With r2SCAN-L, we obtain for ordered Mo1.5W1.5Si (R32) a density of states within about 0.4 eV of the Fermi energy of 0.465 states/eV per atom and a mixing enthalpy with respect to Pm-3n Mo3Si and Pm-3n W3Si of -3.216 meV/atom.
With HSE03, we obtain for W substituting for Hf in Hf3VC4 (Pm-3m) (1 in 12) a density of states within about 0.4 eV of the Fermi energy of 0.260 states/eV per atom.
With r²SCAN, we obtain for S replacing Te (site 2 of 2) in ScTe (P63/mmc) (with 6.25% sulfur) (remark: doubtful: the average over energy may be far from the value at the Fermi level itself, and can even change the other way) a density of states within about 0.4 eV of the Fermi energy of 0.665 states/eV per atom.
With r²SCAN, we obtain for a neutral Cr-on-Mo antisite defect (next to 2 Cr, 8 Ir and 2 Mo) in Mo2CrIr5 (Amm2) (32-atom host supercell) a density of states within about 0.4 eV of the Fermi energy of 0.674 states/eV per atom.
Calculations on Cd replacing Pd (site 1 of 2) in NbWPd2Si2 (P21/m) (1/8 substitution) with r²SCAN yield a density of states within about 0.4 eV of the Fermi energy of 0.426 states/eV per atom.
Calculations on P substituting for Te (site 1 of 2) in Y8GaTe4S3 (R-3m) (1 in 8) with vdW-DF2 yield a density of states within about 0.4 eV of the Fermi energy of 0.405 states/eV per atom.
With GGA-PBEsol, we obtain for Ca3Pd2Sn3 (P-1) a density of states within about 0.4 eV of the Fermi energy of 0.404 states/eV per atom.
With HSE03, we obtain for a neutral vacancy on the In sublattice in InSn3Te4 (P4/mmm) (32-atom host supercell) a density of states within about 0.4 eV of the Fermi energy of 0.214 states/eV per atom.
Calculations on As replacing S in Sc2CS (P63/mmc) (1/8 substitution) with GGA-PBEsol yield a density of states within about 0.4 eV of the Fermi energy of 0.168 states/eV per atom.
With GGA-PBEsol, we obtain for Sc replacing Ca in CaCuF5 (C2/c) (1/4 substitution) (remark: not the ground state; doubtful: the moment doesn't fit the electron count, so bands are partly filled on this k-mesh) a density of states within about 0.4 eV of the Fermi energy of 0.229 states/eV per atom, a degree of spin polarisation around EF of 11.82 %, a cell spin magnetic moment of 6.262 Bohr magnetons and a maximum atom-resolved spin moment of 1.005 Bohr magnetons.
With N12, we obtain for a neutral Ni vacancy in NiCu7 (P2/m) (32-atom cell) a density of states within about 0.4 eV of the Fermi energy of 0.385 states/eV per atom.
Calculations on a neutral vacancy on the S sublattice in Cs2Lu2Bi2S (I4/mmm) (35-atom host supercell) with r2SCAN+SOC yield a density of states within about 0.4 eV of the Fermi energy of 0.278 states/eV per atom.
With DFT-LDA, we obtain for La replacing Np in NpNi2 (C2/m) (1/12 substitution) a density of states within about 0.4 eV of the Fermi energy of 1.922 states/eV per atom, a degree of spin polarisation around EF of 1.09 %, a cell spin magnetic moment of 3.61 Bohr magnetons and a maximum atom-resolved spin moment of 2.902 Bohr magnetons.
With DFT-LDA, we obtain for a neutral Mg self-interstitial in MgY2Ni (P4/mmm) (32-atom host supercell) a density of states within about 0.4 eV of the Fermi energy of 0.750 states/eV per atom.
With HSE, we obtain for a neutral Sb vacancy in YPd2Sb (P63/mmc) (32-atom cell) a density of states within about 0.4 eV of the Fermi energy of 0.439 states/eV per atom.
Calculations on Au4In3Sb (Pmm2) with DFT-LDA yield a density of states within about 0.4 eV of the Fermi energy of 0.357 states/eV per atom.
Calculations on a neutral Pt self-interstitial in Sr3Pt4Al4 (I-42m) (33-atom host supercell) with GAM yield a density of states within about 0.4 eV of the Fermi energy of 0.439 states/eV per atom.
With r²SCAN, we obtain for neutral interstitial F in Sc2IrO6 (P42/mnm) (36-atom host supercell) a density of states within about 0.4 eV of the Fermi energy of 0.560 states/eV per atom.
With GGA-PBEsol, we obtain for La2Co3RuGe4 (C222) a density of states within about 0.4 eV of the Fermi energy of 0.680 states/eV per atom, a degree of spin polarisation around EF of 10.79 % and a maximum atom-resolved spin moment of 0.525 Bohr magnetons.
Calculations on a neutral vacancy on the Se sublattice (3-fold site) in In5Se8 (I-4m2) (26-atom host supercell) with GGA-PBEsol yield a density of states within about 0.4 eV of the Fermi energy of 0.154 states/eV per atom.
Calculations on Sb substituting for Mo in Mo2GaC MAX phase (P63/mmc) (1 in 16) with HSE yield a density of states within about 0.4 eV of the Fermi energy of 0.454 states/eV per atom.
Calculations on Ag replacing Mg in SrMg2PtGe (I4mm) (1/10 substitution) with HSE yield a density of states within about 0.4 eV of the Fermi energy of 0.355 states/eV per atom.
Calculations on Sc replacing Hf in Hf2V3Fe (R-3m) (1/8 substitution) with r²SCAN yield a density of states within about 0.4 eV of the Fermi energy of 1.080 states/eV per atom.
Calculations on CoAlSi (P21/m) with DFT-LDA (remark: doubtful: the average over energy may be far from the value at the Fermi level itself, and can even change the other way) yield a density of states within about 0.4 eV of the Fermi energy of 0.455 states/eV per atom.